r2SCAN with hybrid band edges predicts that the a-Ca<sub>0.6</sub>Si<sub>0.4</sub>O<sub>1.4</sub>/GaN heterojunction (remark: a learned potential made the glass; this method failed a lab check: barrier for electrons) has an electron injection barrier of 2.46 eV.
r2SCAN+rVV10 with HSE06 band edges gives BaMoO<sub>3</sub> (110)/Pb<sub>2</sub>O<sub>3</sub> (100) (remark: this method failed a lab check: a barrier's change between two metals on one substrate) an n-SBH of 0.0763 eV and a p-SBH of 1.91 eV.
r2SCAN+rVV10 with HSE06 band edges gives Sn (110)/Rb<sub>2</sub>P<sub>3</sub> (111) (remark: this method failed a lab check: a barrier's change between two metals on one substrate) an n-SBH of 1.10 eV and a p-SBH of 0.258 eV.
r2SCAN+rVV10 with HSE06 band edges gives CrB (010)/Sr<sub>3</sub>Ti<sub>2</sub>O<sub>7</sub> (001) (remark: this method failed a lab check: a barrier's change between two metals on one substrate) an n-SBH of 0.267 eV and a p-SBH of 3.19 eV.
r2SCAN+rVV10 with HSE06 band edges gives the VSe<sub>2</sub>/monolayer HfSe<sub>2</sub> junction (remark: this method failed a lab check: a barrier's change between two contacts, against spectra) an n-SBH of 0.455 eV and a p-SBH of 0.681 eV.
r2SCAN with HSE06 band edges gives TaSi<sub>2</sub> on CdS (000-1) (remark: this method failed a lab check: a barrier's change between two contacts on one III–V crystal; this method failed a lab check: a barrier's change between two nitrides or other such compounds on Si or Ge) an n-SBH of 0.195 eV and a p-SBH of 1.97 eV.
r2SCAN+rVV10 with HSE06 band edges predicts that Ni<sub>3</sub>P (110)/PtAs<sub>2</sub> (100) (remark: this method failed a lab check: a barrier's change between two metals on one substrate) has an n-SBH of 0.300 eV.
r2SCAN+rVV10 with HSE06 band edges predicts that Fm-3m PtSn2(111) on P4mm BaTiO3(210) (remark: this method failed a lab check: a barrier's change between two metals on one substrate) has an n-SBH of 0.267 eV and a p-SBH of 3.02 eV.
r2SCAN+rVV10 with HSE06 band edges predicts that CuAl (001)/BaHfN<sub>2</sub> (001) (remark: this method failed a lab check: a barrier's change between two metals on one substrate) has an n-SBH of 0.0809 eV and a p-SBH of 2.06 eV.
r2SCAN+rVV10 with HSE06 band edges gives Ta<sub>2</sub>Se<sub>3</sub> (10-1)/ScF<sub>3</sub> (110) (remark: this method failed a lab check: a barrier's change between two metals on one substrate) an n-SBH of 2.47 eV and a p-SBH of 6.32 eV.
r2SCAN+rVV10 with HSE06 band edges predicts that the HfN (100)/monolayer MoSSe (Se side down) junction (remark: this method failed a lab check: a barrier's change between two contacts, against spectra) has an n-SBH of 0.385 eV and a p-SBH of 1.56 eV.
r2SCAN+rVV10 with HSE06 band edges gives the Co (10-10)/monolayer WS<sub>2</sub> junction (remark: this method failed a lab check: a barrier's change between two contacts, against spectra) an n-SBH of 0.707 eV and a p-SBH of 1.36 eV.